Computed values

formula; space group; system; functional; remark; result; lab value
Pb5S4Se; I4/mmm; (100) surface, 4.2 Å film; DFT-LDA; -; electron affinity 3.45 eV; -
L12 YAl₃; #221; Pb incorporated on the Al sublattice, on 1 of 24 sublattice sites; GGA-PBEsol; -; substitution energy 0.73 eV; -
WAsBr; -; sheet, under +2% of biaxial strain in its plane; vdW-DF-cx; doubtful; electron affinity 5.28 eV; -
α-PbF2; Pnma; (010) surface, 3.9 Å film; RPBE; -; computed smallest direct gap 4.561 eV; bulk PbF2 (cubic, Fm-3m): band gap = 5.0 eV
Ti2NbCN2; Imm2; P substituting for N (site 2 of 2), 25% P; LDA+SOC; -; density of states within about 0.4 eV of the Fermi level 0.373 states/eV per atom; -
beta-TiCl3; P63/mcm; neutral Ti vacancy, 24-atom cell; r2SCAN+rVV10; -; largest spin moment on one atom 0.051 μB; -
InGaPSb; #156; Cd incorporated on the In sublattice, on 1 of 9 sublattice sites; SevenNet-0 (machine-learned potential); -; substitution energy 0.02 eV; -
CoNiSi₄ (112̄0); #166; slab thickness = 5.7 Å; GGA-PBE; -; surface energy 1.57 J/m²; -